Within HSE06, Sr5Ta4O15 in P-3c1, no. 165 is found to have a ΔE_f of -3.14 eV atom⁻¹.
Mg8PdPb4 in Pm-3m was studied in r2SCAN, where its ΔE_f equals -0.20 eV atom⁻¹.